DFT results

Crystal  Space group  Method  Maximum local spin moment [Bohr magnetons]
SnVSe4  No. 164  HSEsol  1.339